First-principles data

| compound | system | functional | remark | Bader charge of H [e] |
|---|---|---|---|---|
| H interstitial in amorphous InGaZnO₄ | defect charge 0, H bridging Zn and In at 1.61 and 1.98 Å respectively, H to nearest O 2.42 Å | r²SCAN | a learned potential made the glass | -0.27 |